First-principles data

Crystal, System, Theory, Remark, Result
freestanding (100)-oriented monoclinic HfO2 (P21/c) thin film with a thickness of 6 cation layers, with 2 adsorbed H2O per face in a 27 Å² surface unit cell, one-shot HSE06 on r2SCAN+rVV10 orbitals and geometries, not checked against measurements, "relative energy (references: bulk monoclinic P21/c and free H2O, 0 K) -1.1 meV per cation"
free-standing (001) slab of nonpolar orthorhombic (Pbcn) ZrO2 with 6 cation layers, "top and bottom surfaces each with 2 H2O added per 28 Å², Miller indices of the 5.0 × 5.6 × 5.2 Å cell", r2SCAN+rVV10, not checked against measurements; the Pbcn crystal isn't quite a minimum; it may have no barrier to the lower form; only metastable, "relative energy (references: bulk monoclinic P21/c and free H2O, 0 K) 80.4 meV per cation; energy relative to the most stable structure found for this film 61 meV per cation"
free-standing (111) slab of nonpolar orthorhombic (Pbcn) Hf0.5Zr0.5O2 with 5 cation layers, "Miller indices referred to a 4.9 × 5.7 × 5.2 Å cell, alternating Hf and Zr planes, 4 H2O adsorbed per 48 Å² cell on each surface", r2SCAN on r2SCAN+rVV10 geometries, not checked against measurements, "relative energy (references: bulk monoclinic P21/c and free H2O, 0 K) 7.7 meV per cation; bulk energy difference ΔE, parent phase minus monoclinic (P21/c) phase 107.4 meV per cation"